DFT results

compound	system	functional	remark	adsorption energy (negative if bound) [eV]
BCl3/diamond(100)-2×1 (bare, symmetric dimers)	not dissociated, surface concentration 0.99E14 cm-2	r²SCAN+rVV10	this method missed its lab check; a lower magnetic state wasn't used; at best metastable, as a reacted form is lower in r2SCAN+rVV10	-0.42